Sb2S3, Cd replacing Sb (CdSb) (5-fold site) in a sheet, with 8.33% cadmium; DFT-PBE; work function: 5.58 eV